yttrium gallium aluminum nitride YGaAl2N4 (P-42m), constrained to the InGaAl2N4 lattice by DFT-LDA -> hole effective mass (harmonic mean over directions) 1.858 m_e
Sn4Au4La2SrBa (C2/m) by SevenNet-l3i5 (machine-learned potential) -> cell volume per atom 29 Å^3/atom
L12 Co3Nb by SCAN -> cell volume per atom 12 Å^3/atom
SrCaAu2Zn (Imm2), +1% uniaxial strain along [001] by GGA-PBEsol -> cell volume per atom 24 Å^3/atom
GaO (gallium monoxide) (Imm2) by r²SCAN -> a-axis length 3.083 angstrom, lattice constant b 8.151 angstrom, unit cell dimension c 4.870 angstrom, theoretical density 4.654 g/cm³, average nearest-neighbor distance 1.891 angstrom, mean bond length at the Ga site for 3-fold coordination 1.893 angstrom
cesium scandium cadmium fluoride CsScCdF6 (P312) by DFT-LDA (remark: doubtful) -> hole effective mass (harmonic mean over directions) 6.264 m_e
BaPtIn5 intermetallic (P4/mmm) by HSE -> formation energy from the elements -0.5 eV/atom
cesium lithium iodide CsLiI2 (P4/nmm), -1.5% strain applied along the [001] axis by GGA-PBEsol -> elastic strain energy 0.704 meV per atom, uniaxial stress σ (positive in tension) -0.387 GPa
Mg2SeS (P4/mmm), 3/3 SL by r²SCAN -> average κL at 300 K 6.258 W m-1 K-1, κph(300 K) perpendicular to the c axis 6.976 W m-1 K-1, lattice thermal conductivity κL along c at 300 K 4.823 W m-1 K-1, κl,avg (300 K, no isotope scattering) 6.383 W m-1 K-1
Mg2ScCu intermetallic (I4/mmm) by GGA-PBEsol -> cell volume per atom 19 Å^3/atom
Cu3PS4 (copper thiophosphate) (Pmn21) by r2SCAN+D3(BJ) (remark: without LO-TO splitting) -> maximum zone-center phonon frequency (no LO-TO splitting) 508 1/cm [measured: highest zone-centre phonon 539 cm⁻¹ (298 K, A' mode, IR and Raman)]
lithium bismuth antimonide Li9Bi2Sb (Immm) by PET-OMAD-S (machine-learned potential) -> formation energy from the elements -0.6 eV/atom
TiRhNiAl intermetallic (F-43m) by MACE-MPA-0 (machine-learned potential) (remark: without LO-TO splitting) -> maximum zone-center phonon frequency (no LO-TO splitting) 280 1/cm
tantalum carbide Ta6C5 (C2/m), ε_biax = +2% in the (001) plane, all other strains zero by SevenNet-l3i5 (machine-learned potential) -> lowest zone-center optical phonon frequency (negative if imaginary) 79.16 1/cm
aluminum indium sulfide Al3InS6 (R3) by r²SCAN -> lowest zone-center optical phonon frequency (negative if imaginary) 104.7 1/cm, average high-frequency dielectric constant 6.827, static refractive index n(0) averaged over directions 2.613, optical birefringence (extraordinary minus ordinary) 0.013
zirconium cobalt phosphide ZrCo2P2 (P-3m1), under 4.5 GPa pressure by r²SCAN -> electronic density of states near the Fermi level (within about 0.2 eV) 0.793 states/eV per atom
zirconium hafnium niobium nitride ZrHfNbN3 (P3m1) by vdW-DF3-opt1 -> electronic density of states near the Fermi level (within about 0.2 eV) 0.348 states/eV per atom
Hg2Cs2Br2ICl3 (Pm) by r²SCAN -> maximum phonon frequency at Γ (simulation cell) 244.6 1/cm
magnesium scandium platinum boride Mg2Sc2Pt4B (I4/mmm) by GGA-PBEsol -> formation energy from the elements -0.8 eV/atom
sodium calcium hafnium telluride Na2CaHfTe4 (P2/m), -0.8% (001) biaxial strain by rev-vdW-DF2 -> cell volume per atom 30 Å^3/atom
CaCdOS (P63mc) by r2SCAN+D4 -> average electron effective mass 0.29 m_e
half-Heusler SnPtZr by GGA-PBEsol -> G_VRH 69.01 GPa, E_Hill 179.3 GPa, stiffness matrix element C11 227.9 GPa, stiffness matrix element C12 108.9 GPa, stiffness matrix element C44 76.16 GPa
Mg2Hg4Se5S (Cm), -0.75% biaxial strain in the (100) plane by ωB97X -> calculated min. direct gap 5.384 eV
Bi3SbSe6 (R3m) by r2SCAN+D3(BJ)+SOC -> formation energy from the elements -0.3 eV/atom
ZrNbIn intermetallic (I4mm) by PET-OMat-S (machine-learned potential) -> formation energy from the elements -0.1 eV/atom
K2CaCdSb2 (P-4m2) by GGA-PBEsol (remark: doubtful) -> average high-frequency dielectric constant 8.557, static refractive index n(0) averaged over directions 2.925
CdBaB2O5 (C2), constrained to the BaMgB2O5 lattice by HSE06+BSE -> exciton binding energy (lowest direct state) 0.766 eV, lowest bright exciton energy 4.247 eV, n at 589 nm including e–h interaction 1.871
MgIr2Ga (P4/mmm), +1.5% biaxial strain in the (100) plane by DFT-LDA -> electronic density of states near the Fermi level (within about 0.2 eV) 0.305 states/eV per atom, Fermi-surface average of vF 8.038 10⁵ m/s, elastic strain energy 7.704 meV per atom, mean in-plane stress (negative in compression) 5.769 GPa
AgGeP (R3m) by GGA-PBEsol (remark: doubtful) -> static k value 14
AgIn3Sb2Te2 (P-4m2) by r²SCAN -> formation energy from the elements -0.3 eV/atom
Sc2ZnAl3 (R-3m), +0.75% biaxial strain in the (0001) plane by PET-OMat-S (machine-learned potential) -> elastic strain energy 1.135 meV per atom, mean in-plane stress (negative in compression) 1.349 GPa
TaNiSi (F-43m) by r²SCAN (remark: without LO-TO splitting) -> maximum zone-center phonon frequency (no LO-TO splitting) 306 1/cm